Computed values

Compound & Space group & Method & Result \\
\hline
Cs2In7Bi & P-4m2, no. 115 & r²SCAN & reflectance (λ = 450 nm) 49 %; reflectance (λ = 550 nm) 52 %; reflectance (λ = 633 nm) 59 %; reflectance (λ = 650 nm) 58 % \\
AgZnFeF6 & P-31c, no. 163 & r²SCAN+U & mean Bader effective charge Q_B of Ag 0.85 e; mean Bader effective charge Q_B of Zn 1.52 e; mean Bader effective charge Q_B of Fe 2.12 e; mean Bader effective charge Q_B of F -0.75 e \\
CaAu6 & C2/c & r²SCAN & volume per atom 19 Å^3/atom \\
Mg2CoNpO6 & R3 & r²SCAN+U & E above hull 60 meV atom⁻¹; calculated density 6.41 g/cm^3 \\
SrCuScSe2S & Cmcm, no. 63 & r²SCAN & electron effective mass along [100] 0.41 m0; electron effective mass along b 0.89 m0; electron effective mass along c 1.2 m0 \\
Sr5Bi3F & I4/mcm, no. 140 & r²SCAN+rVV10 & ΔH_f -1.7 eV per atom \\
La8Ga2Ge & C2/m, no. 12 & r²SCAN & bare conduction-electron plasma energy E_p 2.15 eV; unscreened plasma energy (minimum over polarisation directions) 2.02 eV; lowest-energy plasmon 11.77 eV; localised surface plasmon Q factor (−ε_1/ε_2) for 633 nm light 0.26; solar absorptance at zero transmittance 36 %; visible light transmittance of a 10 nm film 19 % \\
HfNF & P21/c, no. 14 & r²SCAN & unsigned quadrupole coupling constant (QCC) of N 0.256 MHz; maximum nitrogen nuclear quadrupole resonance (NQR) frequency 0.247 MHz; V_zz at the F nucleus 4.82 ×10²¹ V/m²; (V_xx − V_yy)/V_zz at the F site 0.99 \\
Ra2LuPuO6 & Fm-3m & r²SCAN+U & calculated energy band gap 1.9 eV \\
U3Fe2Si7 & Cmmm, no. 65 & r²SCAN & max. atomic-sphere spin moment m_s 2.16 μ_B \\
YMg2ZrAu4 & P4/mmm, no. 123 & r²SCAN & minimum Mg–Au interatomic distance 2.87 angstrom; minimum Zr–Au interatomic distance 2.87 angstrom; minimum Y–Au interatomic distance 3.01 angstrom \\
La4GePSe2 & P2/m & r²SCAN+rVV10 & ΔH_f -1.9 eV per atom \\
Sr2Au4InSn3 & P-4m2 & r²SCAN & imaginary part of the interband dielectric function at 0.5 eV 45; imaginary part of the interband dielectric function at 0.75 eV 35; imaginary part of the interband dielectric function at 1 eV 21; imaginary part of the interband dielectric function at 1.25 eV 18; imaginary part of the interband dielectric function at 1.5 eV 18; imaginary part of the interband dielectric function at 2 eV 16 \\
In3WO7 & P1, no. 1 & r²SCAN+U shifted to the HSE06 gap & calculated absorption onset relative to the band gap 0.41 eV; direct-transition absorption onset at α = 10 × 10⁴ cm⁻¹ 3.56 eV; optical absorption coefficient for vertical transitions at a wavelength of 589 nm 2.2 per μm; ideal solar cell efficiency for a 0.5 μm thick absorber with direct absorption only 20.2 % \\
Li2SrI4 & C2/m & r²SCAN+rVV10 & mean Bader effective charge Q_B of Li 0.90 e; mean Bader effective charge Q_B of Sr 1.55 e; mean Bader effective charge Q_B of I -0.84 e \\
Mg2Pd5P & Pbam & r²SCAN & number of electrons in occupied 4d states per Pd atom 9.4; barycentre of the filled part of the Pd 4d band referenced to the Fermi energy -3.42 eV; number of electrons in occupied 3p states per P atom 3.7; barycentre of the filled part of the P 3p band referenced to the Fermi energy -5.13 eV \\